{"formula": "a-SiO2 (4.1 OH/nm²)", "case": "gain peak (mostly the O-H stretch of hydrogen-bonded OH bonded to Si; the lower in wavenumber of 2 such) in the infrared difference spectrum (after less before, reacting groups only, field normal to the surface, 20 cm-1 line width) of the step O-H* + SiMe3(NMe2) → O-SiMe2(NMe2)* + CH4, 1.5 nm² surface cell", "xc": "r²SCAN+rVV10", "remark": "such values missed their lab check in r2SCAN+rVV10; one small patch, and a learned potential made the glass; noisy force constants; the product may have lower forms", "wave number (harmonic) [cm⁻¹]": 2391}
{"formula": "the aqueous cleavage of the Sn-O bond of Sn(OH)3-OSn(OH)2CH3 (a cluster model of a tin-oxo resist) by water", "case": "3 further explicit waters, in pure water, hydrolysis", "xc": "ωB97M-V/C-PCM//B3LYP-D4", "remark": "this method missed its lab check; the metal has fewer neighbors than in many solids, so may react far more easily than its film; the metal may hold too few waters; ωB97M-V's barriers on metals are below measured ones; forms with a further bridge, which can be much lower, were left out", "Gibbs energy of activation at 25 °C taken as the largest increase from the reactants or any preceding minimum [kJ mol⁻¹]": 40.0, "per-bond log10 TST rate (rate in s⁻¹) in water alone at T = 25 °C": 5.8}
{"formula": "dissociative electron ionisation of an isolated RuF2(NH2) molecule into RuF(NH2)⁺, atomic fluorine and 2 outgoing electrons", "xc": "PBE0-D3(BJ)//ωB97X-D3(BJ)", "remark": "not checked against measurements; a ground state's spin is unsure", "thermodynamic threshold energy at 0 K [eV]": 12.48}
{"formula": "fluorine at the (110) twist boundary (Σ3) of bcc molybdenum", "case": "interstitial solute, areal density 1.19 nm⁻²", "xc": "LAK + Landauer transport", "remark": "the same calculation in r2SCAN missed its lab check on pure metals' clean boundaries; may not be converged", "segregation-induced change in GB specific resistance [fΩ m²]": 0.143, "areal resistance [fΩ m²]": 0.935, "average electron reflection coefficient [%]": 51.0, "Landauer conductance divided by cross-sectional area [×10¹⁵ S/m²]": 0.5453}
{"formula": "Sn2K", "sg": "No. 194", "case": "after r2SCAN structural relaxation", "xc": "r²SCAN + spin-orbit coupling", "product of bulk resistivity and electron mean free path for current along a, with constant mean free path [×10⁻¹⁶ Ω m²]": 16.6, "ρ₀λ product along c (constant mean free path approximation) [×10⁻¹⁶ Ω m²]": 19.2, "constant-mean-free-path ρλ (harmonic mean over the three principal axes) [×10⁻¹⁶ Ω m²]": 17.4}
{"formula": "ferroelectric orthorhombic ZrO2", "case": "Si in an interstitial position (Si_{i})", "xc": "DD-RSH-CAM", "remark": "a lower state may be missing; this method missed its lab check", "(4+/+) CTL above the VBM [eV]": 4.88, "(4+/+) CTL below the CBM [eV]": 1.59, "(+/0) CTL above the VBM [eV]": 5.23, "(+/0) CTL below the CBM [eV]": 1.24}
{"formula": "amorphous In-Ga-Zn oxide (In:Ga:Zn = 3:1:2)", "case": "O atom (bonded to 2 In and 2 Zn; 3.55 Å from the defect) at interstitial H (charge -1; as H on metal; nearest metals Ga at 1.7 Å, In at 1.9 Å, Zn at 2.2 Å, Ga at 3.0 Å and In at 3.4 Å)", "xc": "HSE06 on r²SCAN geometries", "remark": "such values missed their lab check; a learned potential made the glass; the structure isn't a minimum in HSE06; usually not the lowest form at this charge", "oxygen-17 quadrupolar coupling C_Q [MHz]": -1.09}
{"formula": "antipolar Pbca phase of Hf0.5Zr0.5O2 with 6.25% cation-site Gd and 3.12% anion-site F substitution", "case": "fully relaxed, single Hf15Zr15Gd2O62F2 SQS", "xc": "r²SCAN+rVV10", "remark": "not checked against measurements", "shortest pseudocubic lattice parameter [angstrom]": 5.035, "intermediate pseudocubic lattice parameter [angstrom]": 5.096, "length of the longest pseudocubic cell edge [angstrom]": 5.262}
{"formula": "magnesium- and zirconium-codoped wurtzite GaN, with 25% and 25% of cation sites occupied, respectively", "case": "zero stress, single Ga24Mg12Zr12N48 SQS, monodomain state", "xc": "HSE06", "remark": "not checked against measurements", "piezoelectric tensor element e33 [C m⁻²]": 2.67, "piezoelectric tensor element e31 [C m⁻²]": -0.49, "piezoelectric tensor element e15 [C m⁻²]": -0.24, "piezoelectric modulus e31,f of a laterally clamped film [C m⁻²]": -2.24}
{"formula": "sinoite (Si2N2O)", "case": "H in an interstitial position (H_{i}), charge +1, atom: O with 2 Si at 1.61 to 1.66 Å, 3.6 Å from the defect", "xc": "PBEsol ΔSCF on r²SCAN geometries", "remark": "such values missed their lab check", "O 1s core-electron binding energy shift (ΔCEBE) relative to the pristine lattice [eV]": 1.01}
{"formula": "bare TiSi2(001) in the C54 phase", "case": "tetrakis(dimethylamido)hafnium adsorbed on a full inhibitor layer of butylphosphonic acid (bound by BuPO3H2 → PC4H10O3* + H*; 3.8 per nm²), less one molecule per cell,, surface cell area 1.57 nm²", "xc": "transition-state theory on r²SCAN+rVV10", "remark": "not checked against measurements; the slab has a lower form; with estimated vibrations", "Arrhenius activation energy of molecular desorption at 250 °C [eV]": 0.69, "lg(A/s⁻¹) for desorption of the undissociated molecule, T = 250 °C": 19.1, "log10 of the molecular desorption rate constant in s⁻¹ at 150 °C": 10.9, "log10 of the molecular desorption rate constant in s⁻¹ at 250 °C": 12.5}
{"formula": "GaInZnO4", "sg": "No. 160", "case": "Co incorporated on the In sublattice (Co_{In}), ordered structure, neutral charge state, defect concentration 1×10²⁰ cm⁻³", "xc": "PBEsol (partly with r²SCAN force constants) + T-matrix and Boltzmann transport", "remark": "the same calculation in r2SCAN missed its lab check; the real, disordered material conducts heat much less well", "⟨τph-def⁻¹⟩ at 0.5 THz (IFC perturbation only) [ns⁻¹]": 0.0056, "⟨τph-def⁻¹⟩ at 1 THz (IFC perturbation only) [ns⁻¹]": 0.091, "⟨τph-def⁻¹⟩ at 1.5 THz (IFC perturbation only) [ns⁻¹]": 0.50, "⟨τph-def⁻¹⟩ at 2 THz (IFC perturbation only) [ns⁻¹]": 1.7, "⟨τph-def⁻¹⟩ at 3 THz (IFC perturbation only) [ns⁻¹]": 17, "⟨τph-def⁻¹⟩ at 4 THz (IFC perturbation only) [ns⁻¹]": 41}